Calculated properties

PBEsol (partly with r2SCAN force constants) + T-matrix and Boltzmann transport run on magnesium oxide, Pt_Mg center, neutral defect with 2 unpaired electrons (remark: the same calculation in r2SCAN missed its lab check; leaves out scattering by the defect's spin or reorientation) finished: 300 K lattice thermal conductivity at a defect density of 1E17 cm-3 = 54.2 W/mK, 300 K lattice thermal conductivity at a defect density of 1E18 cm-3 = 53.7 W/mK, phononic thermal conductivity at 300 K with 1 × 10¹⁹ defects per cubic centimetre = 50.6 W/mK, lattice thermal conductivity at 300 K for a defect concentration of 1 × 10²⁰ cm⁻³ = 37.6 W/mK, phonon thermal conductivity at 300 K and a defect density of 1 × 10²¹ cm⁻³ = 15.0 W/mK
RPBE//rev-vdW-DF2 run on vanadium disilicide (space group P6_222, #180), (10-12)-oriented surface, outer planes as cut: VSi/Si/Si2/Si at depths of 0.0/0.4/0.8/1.3 Å (remark: not checked against measurements) finished: surface energy (at mid-range chemical potentials) = 2.27 J/m2
harmonic transition-state theory on optB88-vdW//rev-vdW-DF2 run on N2O* → NO* + N* on Ni(111) (remark: the same calculation in rev-vdW-DF2 missed its lab check on barriers) finished: log10 k_fwd (s⁻¹) at 200 °C = 9.5, log10 k_fwd (s⁻¹) at 300 °C = 10.2, log10 k_fwd (s⁻¹) at 400 °C = 10.7, log10 k_b (s⁻¹ per site, unit coverages) at 300 °C = -3.9, log10 of the reactive sticking probability at 300 °C = -1.1
DFT-r2SCAN run on zb-Al0.67Sc0.33N supercell with Mg substituted at 6.25% of the cation positions and 2.08% of the N positions emptied to compensate, fully relaxed Al29Sc16Mg3N47 supercell, one special quasi-random structure (remark: not checked against measurements) finished: lattice constant a = 4.571 Å
DFT-r2SCAN run on In-Ga-Zn oxide (amorphous, 1:3:6 metal atomic ratio), Zn atom (neighbours O at 1.97, 2.00, 2.03 and 2.08 Å; nearest metal Ga at 3.02 Å; 4.73 Å from the defect) at an O vacancy (charge +1; the missing O was bonded to 1 Ga and 3 Zn; nearest metals Zn at 1.7 Å, Zn at 1.9 Å, Zn at 2.2 Å, Zn at 2.9 Å and Ga at 2.9 Å) (remark: a learned potential made the glass; this form is never the stable one in HSE06) finished: local s spin magnetization inside the PAW sphere = 0.002 electrons, p-electron spin moment of the atom within its PAW sphere = 0.001 electrons, atomic d spin population ρ_d within the PAW radius = 0.001 electrons
transition-state theory on r2SCAN+rVV10 run on Si(001)-2×1:H with one C substituent at the partner site of the first atom's dimer, reaction H* + H* → H2(g) (recombinative desorption) at neighbouring atoms of two dimers in one row (Si-H and Si-H), 2.36 nm² slab cell (remark: this method missed its lab check on barriers) finished: log10 of the rate constant in s⁻¹ at 400 °C = -3.4, log10 of the rate constant in s⁻¹ at 600 °C = 0.6, log10 of the rate constant in s⁻¹ at 800 °C = 3.2, log10 of the rate constant in s⁻¹ at 1000 °C = 5.0
optB88-vdW//rev-vdW-DF2 run on CH3C(O)2CHC(CH2)O* + O* → CH3C(O)2CHC(CH)O* + OH* step on the (10-11) surface of Ru (remark: the same calculation in rev-vdW-DF2 missed its lab check; close to its periodic image, so may depend on the cell's size) finished: activation barrier with respect to the separately adsorbed reactants = 1.69 eV
DFT-r2SCAN run on α-quartz silica, Pt_Si center finished: Bader charge on Pt for defect charge state q = +2 = 1.86 e, Bader charge on Pt for defect charge state q = 0 = 1.51 e, Bader charge on Pt for defect charge state q = -1 = 1.25 e, Bader charge on Pt for defect charge state q = -2 = 0.85 e, Bader charge on Pt for defect charge state q = -4 = -0.11 e
DFT-r2SCAN run on V_O + N near the interface of a-Al2O3 on a-InGa3Zn2O8, depth in a-InGa3Zn2O8 = 4.9 Å, relative to interface 1 (remark: one site in one model; the glass itself may hold the carrier; the same calculation in HSE06 missed its lab check) finished: (+1/0) charge transition level above the a-InGa3Zn2O8 VBM = 1.01 eV, (0/-1) charge transition level above the a-InGa3Zn2O8 VBM = 1.69 eV
PBEsol on r2SCAN+rVV10 geometries run on CaHfO3 with the perovskite structure, -2% biaxial strain in the (110) film plane, Pnma symmetry, axes of the pseudocubic cell with a ≤ b (remark: this method missed its lab check) finished: optical dielectric constant ε_opt (E ∥ a) = 4.48, relative permittivity at optical frequencies for E ∥ b = 4.48, electronic (ion-clamped) permittivity along c = 4.37
optB86b-vdW on r2SCAN geometries run on tungsten carbide (space group P-6m2, #187), Cu_i center (remark: not checked against measurements) finished: heat of solution of Cu from bulk copper = 6.41 eV
r2SCAN-D4//ωB97X-D3(BJ) run on gas-phase dissociation TiF2(NMe2) → TiF(NMe2) + F (remark: not checked against measurements) finished: energy required to break the bond at T = 0 K = 6.62 eV